Simulation summary

Ni₂Ga₃ (P3̄m1)
functional: r2SCAN
net spin moment: 0.00 Bohr magnetons per atom